Calculated properties

Calculations on a single Co adatom on Mo(110) with both in-plane lattice constants reduced by 1.5% with r2SCAN+rVV10 (remark: functionals disagree on its spin) yield a nearest-neighbour distance to Mo at the preferred adsorption site of 2.39 Å, a perpendicular height over the clean surface's highest atom, in the most favorable site of 1.80 Å, a Bader charge at the lowest-energy site of -0.25 e and an adatom local spin magnetic moment, magnitude, by Hirshfeld analysis at the energetically most favourable site of 1.97 Bohr magnetons.